{"compound": "sodium tetrahydrogallate", "space_group": "Cmcm", "method": "r²SCAN", "mass density [g/cc]": 2.39, "energy above the lowest-energy combination of other phases [meV per atom]": 92, "atomization energy per atom [eV atom⁻¹]": 2.28}
{"compound": "BiO4Ra2", "space_group": "I4/mmm", "method": "PET-MAD, harmonic (on a structure that the potential relaxed and DFT didn't)", "lowest Γ-point optical phonon frequency from a machine-learned potential (negative if imaginary) [cm-1]": -44, "maximum phonon frequency at Γ from a machine-learned interatomic potential (no NAC) [cm-1]": 450, "lowest phonon frequency at cell-doubling wavevectors from a machine-learning potential (negative if imaginary) [cm-1]": -107, "largest imaginary phonon frequency from a machine-learning potential (given as negative, 0 if none) [cm-1]": -107, "phonon ω_max (MLIP) [cm-1]": 529}
{"compound": "BaCaTiO4", "space_group": "P21/m", "method": "GGA-PBE", "volume [Å3/atom]": 17.3}
{"compound": "BrCrCs2I3", "space_group": "Pmn21", "method": "r²SCAN+U", "formation energy from the elements [eV atom⁻¹]": -1.34}
{"compound": "CaSnSiO5", "space_group": "C2/c", "method": "G0W0 from r²SCAN", "calculated smallest vertical QP gap minus fundamental QP gap (G₀W₀ without e–h interaction) [eV]": 0.10}
{"compound": "CdLi4N2", "space_group": "Immm", "method": "HSE06", "calculated minimum direct energy gap [eV]": 2.05}
{"compound": "V2H", "space_group": "P42/mmc", "method": "r²SCAN", "net spin moment [μB/atom]": 0.27}
{"compound": "potassium dicyanamide", "space_group": "R3", "method": "r²SCAN", "shear modulus μ [GPa]": 33, "modulus of elasticity [GPa]": 83}